Computed values

r2SCAN predicts that Li3Ca2PN4 [P-3m1] has a shear modulus of 74 GPa and a Young's modulus of elasticity of 174 GPa.
r2SCAN predicts that Mg5RhPd5Bi [P4/nmm] has a shear modulus of 33 GPa and a Young's modulus of elasticity of 89 GPa.
r2SCAN gives Mg2NiRh [Fm-3m] a shear modulus of 61 GPa and a Young's modulus of elasticity of 155 GPa.
r2SCAN+rVV10 predicts that GaAlTe2 [P63mc] has a shear modulus of 16 GPa and a Young's modulus of elasticity of 40 GPa.
r2SCAN gives Y10HfN12 [Cm] a shear modulus of 113 GPa and a Young's modulus of elasticity of 275 GPa.
r2SCAN predicts that TaCoNi2 [Pmmn] has a shear modulus of 99 GPa and a Young's modulus of elasticity of 260 GPa.
In the lab, TiO2 (rutile, P42/mnm) shows a shear modulus of 111 GPa. In the lab, TiO2 (tetragonal) shows a Young's modulus of 283 GPa. PBEsol predicts that TiO2 [I4/m] has a shear modulus of 56 GPa and a Young's modulus of elasticity of 150 GPa.
r2SCAN predicts that Hg3Pb [Cmcm] has a shear modulus of 4.5 GPa and a Young's modulus of elasticity of 12.8 GPa.
r2SCAN gives Ag2ZnSiO4 [Pc] a shear modulus of 18 GPa and a Young's modulus of elasticity of 52 GPa.
r2SCAN+rVV10 gives Li3ZnGa2AlS7 [P1] a shear modulus of 25 GPa and a Young's modulus of elasticity of 66 GPa.
r2SCAN predicts that Sc2Ti19Al39 [Pmmm] has a shear modulus of 85 GPa and a Young's modulus of elasticity of 203 GPa.
r2SCAN gives Y2Al2C3 [R-3m] a shear modulus of 103 GPa and a Young's modulus of elasticity of 248 GPa.
r2SCAN predicts that Cs2PbHf2O6 [R3] has a shear modulus of 29 GPa and a Young's modulus of elasticity of 73 GPa.
r2SCAN gives pyrite-type PtN2 a shear modulus of 205 GPa and a Young's modulus of elasticity of 506 GPa.
r2SCAN gives Y16CuSi11 [P-4] a shear modulus of 41 GPa and a Young's modulus of elasticity of 103 GPa.
r2SCAN+U+rVV10 predicts that SrV2F12 [C2/c] has a shear modulus of 9 GPa and a Young's modulus of elasticity of 22 GPa.
r2SCAN+U predicts that CaV4O9 [P4/n] has a shear modulus of 47 GPa and a Young's modulus of elasticity of 113 GPa.
r2SCAN+rVV10 gives Pt8Te [P-3m1] a shear modulus of 40 GPa and a Young's modulus of elasticity of 104 GPa.
r2SCAN+U predicts that ramsdellite MnO2 has a shear modulus of 83 GPa and a Young's modulus of elasticity of 211 GPa.
r2SCAN gives γ-Ir2Zn11 a shear modulus of 54 GPa and a Young's modulus of elasticity of 143 GPa.
r2SCAN gives HfPd2Pt6 [P63/mcm] a shear modulus of 76 GPa and a Young's modulus of elasticity of 206 GPa.
r2SCAN predicts that LiSc7Ta4WC9F6 [Cm] has a shear modulus of 75 GPa and a Young's modulus of elasticity of 182 GPa.
r2SCAN+rVV10 gives RhPSe [P213] a shear modulus of 106 GPa and a Young's modulus of elasticity of 263 GPa.
r2SCAN predicts that NiNbO4 [C2/m] has a shear modulus of 49 GPa and a Young's modulus of elasticity of 135 GPa.
r2SCAN+U predicts that CuAl3O6 [C2] has a shear modulus of 146 GPa and a Young's modulus of elasticity of 365 GPa.
r2SCAN predicts that Rb3Bi7O9Se3 [P6_3] has a shear modulus of 9 GPa and a Young's modulus of elasticity of 25 GPa.
r2SCAN predicts that Re3MnIr4 [Pmma] has a shear modulus of 198 GPa and a Young's modulus of elasticity of 496 GPa.
In experiments on GeS2 (amorphous), the shear modulus is 8.9 GPa and the Young's modulus is 20 GPa. r2SCAN+rVV10 gives GeS2 [P3_221] a shear modulus of 4 GPa and a Young's modulus of elasticity of 9 GPa.
r2SCAN+U predicts that Na3LiDy4Cu24O32 [Im-3] has a shear modulus of 50 GPa and a Young's modulus of elasticity of 137 GPa.
r2SCAN gives NdCo9Si4 [I4/mcm] a shear modulus of 79 GPa and a Young's modulus of elasticity of 209 GPa.
r2SCAN gives Ba4Nd2Cu5TaO14 [P4/mbm] a shear modulus of 58 GPa and a Young's modulus of elasticity of 149 GPa.
r2SCAN predicts that CaTiAl4 [P4/nmm] has a shear modulus of 36 GPa and a Young's modulus of elasticity of 90 GPa.